Simulation summary

lithium tetrachlorozincate in #65 by TASK => calculated band gap 6.25 eV
TlZrTe2 in #156 by DFT (r2SCAN) => calculated band gap 0.00 eV